DFT results

DFT-PBEsol run on NaMgAs (P4/nmm), (100) surface, slab thickness = 10.9 Å finished: theoretical band gap Eg = 0.77 eV